Compound; Space group; Method; Result
Al₄MgSc; #216; r2SCAN meta-GGA; "NN Al–Al separation 2.68 Å; distance between the nearest magnesium and aluminum atoms 3.14 Å; distance between the nearest scandium and aluminum atoms 3.14 Å"
Ga₄IrSc; #63; r2SCAN meta-GGA; "distance between the nearest iridium and gallium atoms 2.46 Å; NN Ga–Ga separation 2.66 Å; distance between the nearest scandium and gallium atoms 2.80 Å"
SnBa₅Te₆; #12; r2SCAN+rVV10; "distance between the nearest tin and tellurium atoms 3.33 Å; distance between the nearest barium and tellurium atoms 3.45 Å"
AuFe₄Zr₅; #123; r2SCAN meta-GGA; "distance between the nearest zirconium and iron atoms 2.75 Å; distance between the nearest zirconium and gold atoms 2.98 Å"
CdYbFrTe₃; #63; r2SCAN+rVV10; "distance between the nearest cadmium and tellurium atoms 2.79 Å; distance between the nearest ytterbium and tellurium atoms 3.10 Å; distance between the nearest francium and tellurium atoms 3.89 Å"
CuNi₁₄Nb; #123; r2SCAN meta-GGA; "NN Ni–Ni separation 2.45 Å; distance between the nearest niobium and nickel atoms 2.50 Å; distance between the nearest nickel and copper atoms 2.50 Å"
CsCe(CO3)2; C2/c; r2SCAN+U; "distance between the nearest carbon and oxygen atoms 1.27 Å; distance between the nearest cerium and oxygen atoms 2.43 Å; distance between the nearest cesium and oxygen atoms 3.03 Å"
Re₃TlBr₁₀; #12; r2SCAN+rVV10; "NN Re–Re separation 2.42 Å; distance between the nearest rhenium and bromine atoms 2.43 Å; distance between the nearest thallium and bromine atoms 3.12 Å"